Rb2YNpO6 [Fm-3m] by r2SCAN meta-GGA → volume 15.9 Å³/atom
LiAcOsH6 [P-6m2] by r2SCAN meta-GGA → volume 10.4 Å³/atom
Y3Ga11 [Immm] by r2SCAN meta-GGA → volume 18.9 Å³/atom
double perovskite Cs2AgInBr6 by r2SCAN+rVV10 → volume 32.9 Å³/atom
Fr2SbCl5 [I4mm] by r2SCAN+rVV10 → volume 35.6 Å³/atom
Hf5MoIn2 [I4/mmm] by r2SCAN meta-GGA → volume 20.9 Å³/atom
Rb2LiCoO4 [Fddd] by r2SCAN+U → volume 17.5 Å³/atom
FeNi2P [Pnma] by r2SCAN meta-GGA → volume 11.3 Å³/atom